With revTPSS, we obtain for Zr<sub>2</sub>Zn<sub>3</sub>Al<sub>3</sub> intermetallic in Pmmm a density of states within about 0.2 eV of the Fermi level of 0.299 states/eV per atom.

With PBEsol, we obtain for Zr<sub>2</sub>MoAu intermetallic in P4/mmm a density of states within about 0.2 eV of the Fermi level of 0.749 states/eV per atom, a mean Fermi velocity of 4.109 10⁵ m/s, a shear modulus (Hill average) of 43.60 GPa, a Young's modulus (Hill average) of 119.5 GPa, an elastic constant C11 of 240.0 GPa and an elastic constant C12 of 124.2 GPa.

With MS-B86bl, we obtain for MgAu<sub>5</sub>Ag<sub>2</sub> intermetallic in I4/mmm (+0.75% equibiaxial strain in (100)) a density of states within about 0.2 eV of the Fermi level of 0.285 states/eV per atom.

Calculations on alpha-PdTi with PBEsol yield a density of states within about 0.2 eV of the Fermi level of 1.178 states/eV per atom and a mean Fermi velocity of 2.966 10⁵ m/s.

With r2SCAN, we obtain for Nb<sub>5</sub>In<sub>3</sub> intermetallic in Cmmm a density of states within about 0.2 eV of the Fermi level of 0.589 states/eV per atom, a shear modulus (Hill average) of 60.84 GPa, a Young's modulus (Hill average) of 160.3 GPa, a Poisson's ratio (Hill average) of 0.318, a longitudinal speed of sound in a polycrystal of 5.090 km/s and a transverse speed of sound in a polycrystal of 2.631 km/s.

Calculations on Ti6Ge2Si in P-62m with AM05 yield a density of states within about 0.2 eV of the Fermi level of 0.568 states/eV per atom.

Calculations on WPt<sub>2</sub>Co intermetallic in Cmcm (at p = 4 GPa) with r²SCAN+rVV10 yield a density of states within about 0.2 eV of the Fermi level of 0.834 states/eV per atom, a spin polarisation near the Fermi level of -9.96 % and a largest spin moment on one atom of 1.763 μB.

With MS-B86bl, we obtain for ScRh<sub>4</sub>In<sub>3</sub> intermetallic in Pmmm a density of states within about 0.2 eV of the Fermi level of 0.294 states/eV per atom.

With r2SCAN, we obtain for Ga2GeO in I-42d (on the lattice of Al2GeO) (remark: doubtful: the average over energy may be far from the value at the Fermi level itself, and can even change the other way) a density of states within about 0.2 eV of the Fermi level of 0.041 states/eV per atom.

Calculations on Ba2Li6In in P-3m1 (+3% uniaxial strain along [0001], other dimensions held) with r²SCAN+D3(BJ)-ATM (remark: doubtful: the k-mesh, or the interpolation on it, may be too coarse) yield a density of states within about 0.2 eV of the Fermi level of 0.508 states/eV per atom.

With optB88-vdW, we obtain for ordered Mg<sub>0.25</sub>Hg<sub>0.75</sub>Se<sub>0.5</sub>Te<sub>0.5</sub> in Cmmm a density of states within about 0.2 eV of the Fermi level of 0.387 states/eV per atom.

Calculations on the lanthanum lutetium silicide LaLuSi<sub>2</sub> in Amm2 with PBEsol yield a density of states within about 0.2 eV of the Fermi level of 0.688 states/eV per atom, a mean Fermi velocity of 3.234 10⁵ m/s, a shear modulus (Hill average) of 50.08 GPa, a Young's modulus (Hill average) of 125.4 GPa, a Poisson's ratio (Hill average) of 0.252 and a longitudinal speed of sound in a polycrystal of 4.682 km/s.

Calculations on the magnesium ruthenium palladium germanide Mg<sub>3</sub>RuPd<sub>2</sub>Ge<sub>3</sub> in P-62m with SCAN yield a density of states within about 0.2 eV of the Fermi level of 0.410 states/eV per atom.

Calculations on MnRu<sub>2</sub>Co intermetallic in I4/mmm with PBEsol (remark: not the ground state) yield a density of states within about 0.2 eV of the Fermi level of 1.208 states/eV per atom, a mean Fermi velocity of 3.943 10⁵ m/s, a spin polarisation near the Fermi level of 2.74 %, a shear modulus (Hill average) of 173.7 GPa, a Young's modulus (Hill average) of 433.1 GPa and an elastic constant C11 of 458.4 GPa.

Calculations on CaLaSe2 in P4/mmm (+1.5% biaxial strain in the (001) plane, other dimensions held) with PBEsol+SOC yield a density of states within about 0.2 eV of the Fermi level of 0.365 states/eV per atom, a mean Fermi velocity of 6.650 10⁵ m/s, an energy relative to the unstrained cell of 6.268 meV/atom and a mean in-plane stress, positive in tension of 2.424 GPa.

With BEEF-vdW, we obtain for Ga<sub>4</sub>Sb<sub>3</sub>N in Pm-3m (remark: doubtful) a density of states within about 0.2 eV of the Fermi level of 0.642 states/eV per atom.

With AM05, we obtain for Sr<sub>2</sub>Zn<sub>3</sub>Ga<sub>4</sub>Sn intermetallic in P-4m2 a density of states within about 0.2 eV of the Fermi level of 0.347 states/eV per atom.

With vdW-DF-C09, we obtain for Fe<sub>2</sub>PtPd<sub>3</sub>Ir<sub>2</sub> intermetallic in Pmmm a density of states within about 0.2 eV of the Fermi level of 1.067 states/eV per atom, a spin polarisation near the Fermi level of -8.87 % and a largest spin moment on one atom of 3.097 μB.

With PBEsol, we obtain for ordered Hf<sub>0.25</sub>Zr<sub>0.75</sub>N in C2/m (uniaxial strain ∥ [100]: -1.5%) a density of states within about 0.2 eV of the Fermi level of 0.310 states/eV per atom, an energy relative to the unstrained cell of 2.913 meV/atom and a uniaxial stress, positive in tension of -5.060 GPa.

Calculations on the vanadium platinum boride V<sub>3</sub>PtB<sub>4</sub> in Pmmm (+3% equibiaxial strain in (001)) with SOGGA yield a density of states within about 0.2 eV of the Fermi level of 0.745 states/eV per atom.

With BEEF-vdW, we obtain for ZnSc2Zr in P4/mmm a density of states within about 0.2 eV of the Fermi level of 1.102 states/eV per atom and a mean Fermi velocity of 2.211 10⁵ m/s.

Calculations on A15 PbV<sub>3</sub> with LDA yield a density of states within about 0.2 eV of the Fermi level of 1.582 states/eV per atom.

With LAK, we obtain for the titanium tantalum niobium nitride TiTaNbN<sub>3</sub> in P3m1 (at p = 9 GPa) a density of states within about 0.2 eV of the Fermi level of 0.428 states/eV per atom.

With r2SCAN, we obtain for Sr2AgAuBi2 in P-4m2 a density of states within about 0.2 eV of the Fermi level of 0.056 states/eV per atom.

With r²SCAN+rVV10, we obtain for ordered FeCu<sub>2</sub>Se<sub>0.5</sub>S<sub>1.5</sub> in Cm a density of states within about 0.2 eV of the Fermi level of 0.424 states/eV per atom.

Calculations on NiCu<sub>6</sub> intermetallic in R-3 with r2SCAN yield a density of states within about 0.2 eV of the Fermi level of 0.362 states/eV per atom, a shear modulus (Hill average) of 63.82 GPa, a Young's modulus (Hill average) of 170.5 GPa, an elastic constant C11 of 283.5 GPa, an elastic constant C12 of 128.8 GPa and an elastic constant C13 of 106.7 GPa.

Calculations on Ti2CoAl5 in C2/m with LDA yield a density of states within about 0.2 eV of the Fermi level of 0.645 states/eV per atom.

Calculations on Ti<sub>2</sub>Co<sub>3</sub>Al intermetallic in P4/mmm with r2SCAN yield a density of states within about 0.2 eV of the Fermi level of 0.385 states/eV per atom, a spin polarisation near the Fermi level of 79.33 % and a largest spin moment on one atom of 1.338 μB.

Calculations on NbMoAl<sub>6</sub> intermetallic in P4/mmm (-4.5% uniaxial deformation along [001], cell otherwise fixed) with mBEEF yield a density of states within about 0.2 eV of the Fermi level of 0.445 states/eV per atom, an energy relative to the unstrained cell of 28.15 meV/atom and a uniaxial stress, positive in tension of -13.64 GPa.

Calculations on the calcium copper oxide CaCuO<sub>2</sub> in Cmmm (+3% equibiaxial strain in (010)) with OFR2 yield a density of states within about 0.2 eV of the Fermi level of 0.271 states/eV per atom.

With PBEsol+D3(BJ), we obtain for In2GaPBi2 in I-4m2 (+3.6% shear strain between [001] and [110]) a density of states within about 0.2 eV of the Fermi level of 0.095 states/eV per atom.

With HSE06, we obtain for Ge<sub>2</sub>TeSe<sub>6</sub> in C2/m (+0.8% equibiaxial strain in (010)) a density of states within about 0.2 eV of the Fermi level of 0.069 states/eV per atom.